Simulation summary

HSE06 predicts that Cu on Ga's site in wurtzite GaN [P63mc] (charge -1, spin 1/2, about Cs symmetry, nucleus: Ga with 4 N at 1.92 to 1.97 Å, 3.14 Å from the atom with the most spin) has a ⁶⁹Ga quadrupole coupling constant of -9.31 MHz, a η_Q of 0.89, a spin density integrated over the atom's Voronoi cell of 0.002 electrons, an integrated s spin density inside the atomic PAW sphere of -0.001 electrons, an atomic p spin population ρ_p (PAW sphere) of -0.001 electrons and an integrated d spin density inside the atomic PAW sphere of 0.002 electrons.